Computed values

## LuMn2O6 (P-31m, No. 162)
SevenNet-0 (machine-learned potential) results
wavenumber of the lowest-lying optical phonon at the Brillouin zone centre (negative if imaginary): 124.6 cm-1